PBEsol predicts that Fe substituting for Ni in RhCo3Ni2Al6 (Fmmm) (1 in 4) has a density of states within about 0.4 eV of the Fermi energy of 0.476 states/eV per atom, a net spin magnetisation per cell of 0.000 μB and a maximum local spin moment of 0.000 μB.
PBEsol gives a neutral Pd vacancy in PdAu6 (P4/mmm) (28-atom cell) a density of states within about 0.4 eV of the Fermi energy of 0.297 states/eV per atom.
rVV10 gives a neutral Se-site vacancy (VSe) (site 2 of 5) in Ti2Sn2SSe7 (P1) (simulation box of 36 atoms) a density of states within about 0.4 eV of the Fermi energy of 0.281 states/eV per atom.
MS-PBEl predicts that a vanadium-on-Ti substitution in L12 TiIr3 (1-in-8 replacement) has a density of states within about 0.4 eV of the Fermi energy of 0.669 states/eV per atom.